Simulation summary

gaseous Ta(NEtMe)2, name: bis(ethylmethylamido)tantalum
functional: binary-encounter-Bethe (BEB) theory on Hartree-Fock orbitals with an ωB97M-V threshold
remark: not checked against measurements; Hartree-Fock's electronic state may differ from DFT's
total electron-impact ionization cross section at 8 eV: 0.879 Å²
total electron-impact ionization cross section at 10 eV: 2.07 Å²
total electron-impact ionization cross section at 12 eV: 3.48 Å²
total electron-impact ionization cross section at 15 eV: 5.89 Å²
total electron-impact ionization cross section at 20 eV: 11.2 Å²
total electron-impact ionization cross section at 30 eV: 19.0 Å²

gaseous Mo(PF3)2, name: bis(trifluorophosphine)molybdenum
functional: binary-encounter-Bethe (BEB) theory on Hartree-Fock orbitals with an ωB97M-V threshold
remark: not checked against measurements; Hartree-Fock's electronic state may differ from DFT's; a ground state's spin is unsure
total electron-impact ionization cross section at 8 eV: 0.0461 Å²
total electron-impact ionization cross section at 10 eV: 0.553 Å²
total electron-impact ionization cross section at 12 eV: 1.43 Å²
total electron-impact ionization cross section at 15 eV: 2.66 Å²
total electron-impact ionization cross section at 20 eV: 4.74 Å²
total electron-impact ionization cross section at 30 eV: 9.25 Å²

gaseous PdCp(OH), name: (cyclopentadienyl)(hydroxo)palladium
functional: binary-encounter-Bethe (BEB) theory on Hartree-Fock orbitals with an ωB97M-V threshold
remark: not checked against measurements; Hartree-Fock's electronic state may differ from DFT's; a ground state's spin is unsure
total electron-impact ionization cross section at 8 eV: 0.0448 Å²
total electron-impact ionization cross section at 10 eV: 0.538 Å²
total electron-impact ionization cross section at 12 eV: 1.25 Å²
total electron-impact ionization cross section at 15 eV: 2.64 Å²
total electron-impact ionization cross section at 20 eV: 5.89 Å²
total electron-impact ionization cross section at 30 eV: 11.0 Å²

gaseous TaCl2Br, name: bromodichlorotantalum
functional: binary-encounter-Bethe (BEB) theory on Hartree-Fock orbitals with an ωB97M-V threshold
remark: not checked against measurements; Hartree-Fock's electronic state may differ from DFT's; a ground state's spin is unsure
total electron-impact ionization cross section at 8 eV: 0.0265 Å²
total electron-impact ionization cross section at 10 eV: 0.252 Å²
total electron-impact ionization cross section at 12 eV: 0.623 Å²
total electron-impact ionization cross section at 15 eV: 2.30 Å²
total electron-impact ionization cross section at 20 eV: 6.03 Å²
total electron-impact ionization cross section at 30 eV: 10.5 Å²

gaseous Hf(NH2)2(NMe2)2, name: diamidobis(dimethylamido)hafnium
functional: binary-encounter-Bethe (BEB) theory on Hartree-Fock orbitals with an ωB97M-V threshold
remark: not checked against measurements; Hartree-Fock's electronic state may differ from DFT's
total electron-impact ionization cross section at 8 eV: 0.0335 Å²
total electron-impact ionization cross section at 10 eV: 0.560 Å²
total electron-impact ionization cross section at 12 eV: 1.63 Å²
total electron-impact ionization cross section at 15 eV: 3.85 Å²
total electron-impact ionization cross section at 20 eV: 9.04 Å²
total electron-impact ionization cross section at 30 eV: 16.8 Å²